First-principles data

crystal	case	functional	remark	E_B of occupied level 25 (numbered from the HOMO, degenerate levels grouped) [eV]	E_B of occupied level 26 (numbered from the HOMO, degenerate levels grouped) [eV]	E_B of occupied level 27 (numbered from the HOMO, degenerate levels grouped) [eV]	E_B of occupied level 28 (numbered from the HOMO, degenerate levels grouped) [eV]	E_B of occupied level 29 (numbered from the HOMO, degenerate levels grouped) [eV]	E_B of occupied level 30 (numbered from the HOMO, degenerate levels grouped) [eV]
gaseous CoCp(py)	name: (cyclopentadienyl)(pyridine)cobalt	G0W0@ωB97X-D3(BJ)//ωB97X-D3(BJ)	not checked against measurements	16.9	18.5	21.2	21.3	24.9	25.8
gaseous Ni(OH)(Me-amd)	name: (N,N'-dimethylacetamidinato)(hydroxo)nickel	G0W0@ωB97X-D3(BJ)//ωB97X-D3(BJ)	not checked against measurements	15.3	15.5	15.8	15.8	16.4	16.5